First-principles data

With r2SCAN+rVV10, we obtain for a neutral vacancy on the nickel sublattice in NiCo5NbTa (P4/mmm) (32-atom supercell, referenced to the pure elements) (remark: doubtful: it includes the strain energy of another functional's geometry) a defect formation energy of 2.4 eV.

Calculations on AlAgLa4 (P4/mmm) with vdW-DF3-opt2 (remark: doubtful: it includes the strain energy of another functional's geometry) yield an enthalpy of formation of -0.2 eV atom⁻¹.